Simulation summary

Formula	Space group	Case	Theory	Result
Ga₂Al₂N₃Sb	Cmm2	-	LDA	electronic density of states near the Fermi level (within about 0.2 eV) 0.327 states/eV per atom
TaWRu₃	Cmcm	-	HSE06	electronic density of states near the Fermi level (within about 0.2 eV) 0.352 states/eV per atom
ZrRhPdPt	Pmmm	-	PBEsol	electronic density of states near the Fermi level (within about 0.2 eV) 0.747 states/eV per atom; ⟨vF⟩ 3.379 10⁵ m/s; Voigt–Reuss–Hill shear modulus 110.1 GPa; Young's modulus (Voigt–Reuss–Hill average) 284.7 GPa; νH 0.292; longitudinal sound speed in the polycrystalline material 5.309 km s⁻¹
LuCoPO	P4/nmm	-	HSE06	electronic density of states near the Fermi level (within about 0.2 eV) 0.140 states/eV per atom; spin polarisation near the Fermi level 33.09 %; maximum atom-resolved spin moment 0.744 μ_B
EuAgBi	P63mc	-	PBEsol+SOC	electronic density of states near the Fermi level (within about 0.2 eV) 1.464 states/eV per atom; maximum atom-resolved spin moment 6.576 μ_B; largest magnitude of the atomic orbital moment μL 0.245 μ_B
Zr4AgGa	I422	-	PBEsol	electronic density of states near the Fermi level (within about 0.2 eV) 1.089 states/eV per atom; Voigt–Reuss–Hill shear modulus 32.71 GPa; Young's modulus (Voigt–Reuss–Hill average) 89.70 GPa; second-order elastic constant C11 159.9 GPa; second-order elastic constant C12 86.55 GPa; second-order elastic constant C13 98.41 GPa
LaCuAl	P6̄2m	-	LDA	electronic density of states near the Fermi level (within about 0.2 eV) 0.646 states/eV per atom
HfPtNiSi2	I-4m2	-	r2SCAN+rVV10	electronic density of states near the Fermi level (within about 0.2 eV) 0.596 states/eV per atom
Zr5Zn	P4/mmm	-	HISS	electronic density of states near the Fermi level (within about 0.2 eV) 0.948 states/eV per atom
Ti2Os	P-3m1	-	r²SCAN	electronic density of states near the Fermi level (within about 0.2 eV) 0.492 states/eV per atom; spin polarisation near the Fermi level 5.27 %; maximum atom-resolved spin moment 1.289 μ_B
Ti₂MoGa	Fm3̄m	-	PBEsol	electronic density of states near the Fermi level (within about 0.2 eV) 0.641 states/eV per atom; ⟨vF⟩ 3.522 10⁵ m/s; Voigt–Reuss–Hill shear modulus 57.60 GPa; Young's modulus (Voigt–Reuss–Hill average) 154.8 GPa; second-order elastic constant C11 214.0 GPa; second-order elastic constant C12 140.9 GPa
Zr₂RuN₃	P3̄m1	lattice fixed to that of Zr₂NbN₃	rev-vdW-DF2	electronic density of states near the Fermi level (within about 0.2 eV) 0.366 states/eV per atom
LaCoP	I4₁md	(001) biaxial strain, ε = -0.8%	r2SCAN+SOC	electronic density of states near the Fermi level (within about 0.2 eV) 0.958 states/eV per atom; strain energy per atom 1.275 meV atom⁻¹; average of the two in-plane principal stresses (tension taken as positive) -1.484 GPa
Ca₂RhLiN	P4/mmm	-	r2SCAN+D3(BJ)-ATM	electronic density of states near the Fermi level (within about 0.2 eV) 0.482 states/eV per atom
ordered LaNiGe₀.₅Si₀.₅	P6̄m2	-	SG4	electronic density of states near the Fermi level (within about 0.2 eV) 0.965 states/eV per atom
Mn₂AlPb	I4mm	lattice fixed to that of Mn₂AlGe	r2SCAN+rVV10	electronic density of states near the Fermi level (within about 0.2 eV) 0.543 states/eV per atom; ⟨vF⟩ 2.211 10⁵ m/s